DFT results

DFT-r2SCAN run on MgVO₂ in Fd3̄m finished: maximum local moment m_max = 2.11 Bohr magnetons, net magnetization = 0.00 T, energy change from FM to the most stable non-FM ordering = -315.3 meV per magnetic atom
DFT-r2SCAN run on LaRhSiO in P4/nmm finished: net magnetization = 0.00 μB per atom
r²SCAN+rVV10 run on Fm-3m PbS(110) on I4/mmm Bi2O2Se(103) finished: work of separation W_sep = 0.684 J/m², minimum distance across the interface d_min = 2.34 Å, interfacial dipole shift = -0.128 eV
r²SCAN+rVV10 run on hexagonal aluminum nitride (101̄0) on a tetragonal zinc diphosphide (001) substrate finished: work of separation W_sep = 1.74 J/m², minimum distance across the interface d_min = 1.97 Å, interfacial dipole shift = -0.232 eV
r²SCAN+rVV10 run on fcc platinum(100) on a cubic yttrium antimonide (100) substrate finished: work of separation W_sep = 3.25 J/m², minimum distance across the interface d_min = 2.63 Å, ΔΦ (Pt relative to YSb) = 1.75 eV
DFT-HSE06 run on calcium ferrite-type CaAl2O4 in Pnma finished: calculated bandgap energy = 6.75 eV
DFT-r2SCAN run on Mg₆CdZnO₈ in P4/mmm finished: net magnetization = 0.00 μB per atom
r²SCAN+rVV10 run on bcc tungsten(110) on an orthorhombic AlGaN₂(110) [wurtzite (10-10)] substrate, coincidence cell 3 finished: minimum distance across the interface d_min = 2.06 Å, interfacial dipole shift = 0.864 eV